Simulation summary

r²SCAN run on Ti8Mo2Fe in No. 12 finished: resistivity × MFP, worst axis = 26.5 ×10⁻¹⁶ Ω m², transport spin polarisation = 14 %
r²SCAN run on Gd4BC2Br3 in No. 11 finished: resistivity × MFP, worst axis = 708 ×10⁻¹⁶ Ω m², transport spin polarisation = 63 %
r²SCAN run on Sc3HfTi2N6 in No. 12 finished: resistivity × MFP, worst axis = 10.9 ×10⁻¹⁶ Ω m²
r²SCAN run on Y2MgAu3Zn4 in No. 115 finished: resistivity × MFP, worst axis = 16.3 ×10⁻¹⁶ Ω m²
r²SCAN run on MgPtO2 in No. 65 finished: resistivity × MFP, worst axis = 346 ×10⁻¹⁶ Ω m², transport spin polarisation = 2 %
r²SCAN run on Mg3Rh2Au in No. 123 finished: resistivity × MFP, worst axis = 13.6 ×10⁻¹⁶ Ω m²
r²SCAN run on Dy5B2C5 in No. 130 finished: resistivity × MFP, worst axis = 75.2 ×10⁻¹⁶ Ω m²
r²SCAN run on PtB in P-1 finished: resistivity × MFP, worst axis = 21.0 ×10⁻¹⁶ Ω m²